Simulation summary

HISS gives nitrogen incorporated in place of oxygen in the amorphous Ga2O3 network (at an O site originally bonded to Ga at 1.82 Å, Ga at 1.84 Å, Ga at 1.89 Å, Fermi level at the conduction band minimum, against ½N2 and ½O2) (remark: a learned potential made the glass; not checked against measurements, and a related check on crystals missed; a single hole may be bound too weakly; one site in one model) a formation energy in charge state 0 of 4.77 eV.
HSE06 on r2SCAN+rVV10 geometries predicts that monolayer WS2 on a polar monolayer of CuInP2S6 (2×2 on 1×1 cells, the polar layer strained to fit, the polar layer's dipole away from WS2, which lies on its side without the Cu) (remark: not checked against measurements) has a WS2 VBM with respect to the vacuum level below the polar layer of -5.634 eV, a conduction band edge difference (WS2 minus polar layer) of 1.008 eV and a conduction band minimum of WS2 relative to the vacuum level below the polar layer of -3.305 eV.
r2SCAN-D4//ωB97X-D3(BJ) predicts that the gas-phase dissociative electron attachment e⁻ + La(SiH3)Cl2 → La(SiH3)Cl + Cl⁻ (remark: not checked against measurements) has a thermodynamic threshold energy at 0 K of 1.69 eV.
r²SCAN gives a Ga atom (bonded to 4 O; 3.61 Å from the defect) at an O vacancy holding two H (charge 0; as two H on metals; the missing O was bonded to 2 In and 1 Zn; nearest metals In at 2.1 Å, In at 2.5 Å, Zn at 2.5 Å, Zn at 2.6 Å and Zn at 3.7 Å) in low-density non-crystalline InGaZnO4 (mass density 4.75 g/cm³) (remark: such values missed their lab check; a learned potential made the glass) a ⁷¹Ga quadrupolar coupling constant C_Q of -13.8 MHz and an electric field gradient asymmetry parameter of 0.82.
transition-state theory on optB88-vdW//r2SCAN+rVV10 predicts that the reaction Si-H* + PH3 → Si-PH2* + H2 on Si(100)-(2×1) with H-Si-Si-H surface dimers (one H per dimer atom) (1.18 nm² cell, gas at 10 Pa) (remark: r2SCAN+rVV10 missed its lab check on sticking probabilities; with estimated vibrations) has a log10 of the forward rate constant from the adsorbed state (s⁻¹) at 250 °C of -8.6.
PBE0-D3(BJ)//ωB97X-D3(BJ) gives the dissociative attachment process e + WF6 → F⁻ + WF5 in the gas phase (remark: not checked against measurements) a thermodynamic threshold energy at 0 K of 1.73 eV.
B2GP-PLYP-D3(BJ)//ωB97X-D3(BJ) predicts that the gas-phase dissociative electron attachment e⁻ + Fe(NO)2 → Fe(NO) + NO⁻ (remark: not checked against measurements; a ground state's spin is unsure) has a thermodynamic threshold energy at 0 K of 2.09 eV.
ωB97M(2)//PBE0-D3(BJ) predicts that the gas-phase reaction HfCl3(StBu) → HfCl3(SH) + Me2C=CH2 (remark: not checked against measurements) has a 298 K reaction enthalpy of 82.9 kJ/mol.
r²SCAN predicts that thin melt-quenched SiC film on fcc Rh(111) (layer of 44 atoms per nm², mean of 2 samples, 100 Å² surface cell) (remark: not checked against measurements; a learned potential made the layer) has a k∥-conserving fraction of electron reflection of 0.40 and an electron band-switching probability on reflection of 0.48.
r2SCAN+rVV10 gives a cluster of 2 rhodium atoms on the tungsten (110) surface with half a monolayer of oxygen ordered (2×1) in threefold hollow sites (lowest form found, including any reaction with the surface) (remark: this method missed its lab check; it reacts with the surface, and a lower structure may well be missing) a binding energy per atom relative to isolated adatoms (positive = bound) of 0.01 eV, a formation energy per atom with respect to bulk metal of 0.66 eV and a cohesive energy per atom of the adsorbed cluster, including its bonding to the surface, vs. free atoms (positive = bound) of 5.13 eV.
rev-vdW-DF2 predicts that the dissociation of adsorbed CH2C(CH)OH into adsorbed CH2C(CH)O and H on Ru(10-11) (remark: not checked against measurements) has a ΔE_rxn (species adsorbed separately) of -0.46 eV.
HSE06 predicts that Sn substituting for S in 1T-hafnium disulphide (space group P-3m1, no. 164) has a r_min(Sn–S), charge state q = +4 of 2.58 Å, a displacement of Sn from the lattice site in charge state +4 of 1.37 Å, a r_min(Sn–S), charge state q = +2 of 2.65 Å, a displacement of Sn from the lattice site in charge state +2 of 0.97 Å, a r_min(Sn–Hf), charge state q = 0 of 2.97 Å and a displacement of Sn from the lattice site in charge state 0 of 0.61 Å.
LC-ωPBE-D3(BJ)/SMD//B3LYP-D4 gives Si-C cleavage by OH⁻(aq) in Si(OH)3-CH2SiH3 (cluster model for SiC or SiCO) (2 further explicit waters, etchant at 1 mol/L, associative path) (remark: this method missed its lab check) a Gibbs energy of activation at 25 °C taken as the largest increase from the reactants or any preceding minimum of 109.7 kJ/mol and a log₁₀(k_TST/s⁻¹) per bond (25 °C, [etchant] = 1 M) of -6.4.
r²SCAN predicts that the polar Pca2₁ phase of ZrO2 with 6.25 cat.% Lu and 6.25 cat.% Ta (stress-free, one quasi-random Zr28Lu2Ta2O64 cell, single domain, axis 1 the long one and 3 along the polarization as counted from fluorite) (remark: not checked against measurements) has a d33 piezoelectric coefficient of -1.9 pm/V, a d31 piezoelectric coefficient of -4.3 pm/V, a d32 piezoelectric coefficient of -2.7 pm/V, a d15 piezoelectric coefficient of -3.8 pm/V, a d24 piezoelectric coefficient of 8.9 pm/V and an effective piezoelectric coefficient d33,f of a clamped film along c of -3.93 pm/V.
LAK on r2SCAN geometries predicts that an O atom (bonded to 1 In and 3 Zn; 3.65 Å from the defect) at interstitial H (charge -1; as a hydroxyl; nearest metals In at 2.3 Å, Zn at 2.4 Å, Zn at 2.5 Å, Zn at 2.5 Å and Zn at 2.6 Å) in amorphous In-Zn-O with In:Zn = 1:5 (remark: such values missed their lab check; a learned potential made the glass; metals trap two of the electrons, and in HSE06 such forms are almost never as stable as charge +1) has a ¹⁷O NMR quadrupolar coupling parameter C_Q of -2.31 MHz.
HSE06 on r2SCAN geometries predicts that an O atom (bonded to 1 In and 2 Ga; 3.90 Å from the defect) at an O vacancy holding one H (charge -1; as H on metal; the missing O was bonded to 1 Ga and 3 Zn; nearest metals Zn at 1.7 Å, Zn at 1.8 Å, Zn at 2.3 Å, Ga at 2.8 Å and In at 3.5 Å) in amorphous In-Ga-Zn-O (In:Ga:Zn = 1:2:1) (remark: such values missed their lab check; a learned potential made the glass; metals trap two of the electrons, and in HSE06 such forms are almost never as stable as charge +1) has a ¹⁷O NMR quadrupolar coupling parameter C_Q of 4.75 MHz.
LDA predicts that polar orthorhombic (Pca21) HfO2 with Mg on 3.12% of the cation sites and compensating vacancies on 1.56% of the O sites ((001) film at -3% biaxial strain, one quasi-random Hf31MgO63 cell, uniform polarization reversal with the polar and spacer layers swapping roles) (remark: not checked against measurements) has an energy barrier for polarization reversal of 78.4 meV per formula unit, an energy of the switched state relative to the initial state, with the dopant sites unchanged of 30.2 meV per formula unit and a Psp (half the switching charge along c) of 60.9 μC/cm².
LAK on r2SCAN geometries predicts that an In atom (bonded to 7 O; 3.86 Å from the defect) at interstitial H (charge -1; as H on metal; nearest metals Zn at 1.6 Å, Zn at 1.9 Å, Zn at 2.1 Å, Zn at 2.3 Å and Zn at 3.0 Å) in amorphous In-Ga-Zn-O (In:Ga:Zn = 2:1:3) (remark: such values missed their lab check, which had only other elements; a learned potential made the glass; usually not the lowest form at this charge) has an indium-115 quadrupolar coupling C_Q of 198 MHz.
PBE0-D3(BJ)//ωB97X-D3(BJ) gives gaseous Mo(CO)3(CNMe)⁺ (doublet, cation of: tricarbonyl(methyl isocyanide)molybdenum) an electronic energy of the quartet relative to the doublet of 0.39 eV.
LAK + Boltzmann transport with a constant relaxation time predicts that Li13Sn5 (space group P-3m1, no. 164) (r2SCAN structure) (remark: the same calculation in r2SCAN missed its lab check on Hall coefficients for a constant mean free path; so anisotropic that a polycrystal's value can lie far from the mean) has a 295 K ordinary Hall coeff. (low field, B along a, − for electrons, + for holes) of 3.85 ×10⁻¹⁰ m³/C, an ordinary Hall resistivity per unit field ρH/B at 295 K for weak B along c (negative for electron-like conduction) of 2.47 ×10⁻¹⁰ m³/C and a directionally averaged low-field Hall coefficient R0 at T = 295 K of 3.40 ×10⁻¹⁰ m³/C.
harmonic transition-state theory on RPBE//rev-vdW-DF2 predicts that the reaction Mo(PhEt)2* + O* → Mo(cyclo[C(CHCH3)CHCHCHCHCH])(PhEt)* + OH* on Mo(110) precovered with 4.6 O per nm² (1.75 nm² cell, PhEt: ethylbenzene) (remark: may be too fast, as any rise to the separated fragments isn't counted) has a log10 of the forward rate constant in site⁻¹ s⁻¹ at 200 °C and unit coverages of -4.4, a log10 of the forward rate constant in site⁻¹ s⁻¹ at 300 °C and unit coverages of -1.4 and a log10 of the forward rate constant in site⁻¹ s⁻¹ at 400 °C and unit coverages of 0.7.
transition-state theory on ωB97M-V//r2SCAN+rVV10 predicts that the reaction [C5H7O2]* + Hf(OiPr)4 → OiPr* + [C5H7O2]Hf(OiPr)3 (Hf(OiPr)4 = tetraisopropoxohafnium) at a full inhibitor layer of acetylacetone (enol) (bound by Hacac + NH2* → C5H7O2* + NH3; 3.4 per nm²) on a-Si3N4 with an areal density of 4.3 per nm² for NH2 and 4.3 per nm² for NH (1.16 nm² cell, gas at 10 Pa) (remark: not checked against measurements; crowded by its periodic images; from a constrained structure, not a true saddle; its edge-sharing tetrahedra may be unusually reactive; one patch of a glass that a learned potential made; the final products' energy is unknown; the slab has a lower form; with estimated vibrations) has a base-10 logarithm of the per-site net rate in s⁻¹ at 150 °C, assuming no competing reactions of -53.7, a base-10 logarithm of the per-site net rate in s⁻¹ at 250 °C, assuming no competing reactions of -44.7 and a base-10 logarithm of the per-site net rate in s⁻¹ at 350 °C, assuming no competing reactions of -38.5.
DD-r2SCAN predicts that Pd substituting for Hf in baddeleyite-type hafnia (net spin 1 μB at charge -3 and 0 μB at charge -4) (remark: it has rearranged away from the named sites; a lower electronic state was found; one vibration describes it poorly; the host also self-traps holes; such values missed their lab check) has an emission linewidth at 0 K for hole capture by the -4 charge state of 0.41 eV.
r²SCAN predicts that magnesium- and niobium-codoped wurtzite GaN, with 8.33% and 4.17% of cation sites occupied, respectively (stress-free, one quasi-random Ga42Mg4Nb2N48 cell, uniform polarization reversal through the layered hexagonal structure) (remark: the same calculation in r2SCAN+rVV10 missed its lab check; real films switch at far lower fields) has an intrinsic coercive field from the maximum slope of the switching path, forward of 33.6 MV/cm and an intrinsic Ec from the steepest slope of the path (backward) of 34.5 MV/cm.
DLPNO-CCSD(T)/CBS//B3LYP-D4 plus ωB97M-V/SMD solvation gives the aqueous reaction H3PO4 + GeH2(GeH3)2 → P(O)(OH)2(OGeH(GeH3)2) + H2 (undissociated molecules at 1 mol/L in pure water, no explicit solvent) (remark: checked against only a few measurements) a reaction free energy at 25 °C of -4.7 kJ/mol.
HSE06 on r2SCAN geometries gives a Ga atom (neighbours O at 1.81, 1.83 and 1.84 Å; nearest metal In at 2.81 Å; 2.96 Å from the defect) at an O vacancy holding one H (charge 0; as H on metal; the missing O was bonded to 3 In and 1 Ga; nearest metals Ga at 1.8 Å, In at 2.2 Å, In at 2.4 Å, In at 2.8 Å and Ga at 3.0 Å) in amorphous In-Ga-O with In:Ga = 1:2 (remark: a learned potential made the glass; this form is never the stable one in HSE06) a Ns↑ − Ns↓ in the atom's PAW sphere of 0.050 electrons, a p-electron spin moment of the atom within its PAW sphere of 0.081 electrons and a d component of the site-projected spin magnetisation (PAW sphere) of 0.021 electrons.
scalar-relativistic r2SCAN predicts that a two-atom system of uncharged K and Ge in free space (lowest electronic state found, spin-unrestricted) has a difference between the numbers of majority- and minority-spin electrons at 1.1 Å of 1, a difference between the numbers of majority- and minority-spin electrons at 1.2 Å of 1, a difference between the numbers of majority- and minority-spin electrons at 1.3 Å of 1, a difference between the numbers of majority- and minority-spin electrons at 1.4 Å of 1, a difference between the numbers of majority- and minority-spin electrons at 1.5 Å of 1 and a difference between the numbers of majority- and minority-spin electrons at 1.6 Å of 1.
r2SCAN + spin-orbit coupling predicts that Cu2InLa2 (space group P4/mbm, no. 127) (r2SCAN structure) has a Sharvin conductance per unit area through the (001) plane of 0.462 ×10¹⁵ S/m², a Sharvin conductance per unit area through the (100) plane of 0.353 ×10¹⁵ S/m², a Sharvin conductance per unit area through the (110) plane of 0.344 ×10¹⁵ S/m², a Sharvin conductance per unit area through the (101) plane of 0.461 ×10¹⁵ S/m² and a Sharvin conductance per unit area through the (111) plane of 0.455 ×10¹⁵ S/m².
PBEsol at r2SCAN's lattice gives F substituting for O in monoclinic zirconium dioxide (charge +1, at a 3-fold site of O, C1 symmetry) an average F–Zr bond length over 2 bonds to the defect F of 2.186 Å.
ωB97M-V without VV10//ωB97X-D3(BJ) gives gaseous InHMe2 (name: hydridodimethylindium) a permanent electric dipole moment of 0.55 D.
ωB97M-V//ωB97X-D3(BJ) gives the gas-phase ion-pair formation e⁻ + nHexNH2 → CH3CH2CH2CH2CH2CH2⁺ (rearranged) + NH2⁻ + e⁻ (parent molecule: hexylamine) (remark: not checked against measurements) a thermodynamic threshold energy at 0 K of 9.72 eV.
ωB97M(2)//PBE0-D3(BJ) gives the gas-phase reaction ZrCl3(OSiH3) → ZrCl2(OSiH3) + Cl (remark: not checked against measurements) a bond dissociation enthalpy at 298 K of 482.2 kJ/mol.